First-principles data

LDA run on ScAs, (001) film, about 14 Å thick finished: work function Φ = 4.57 eV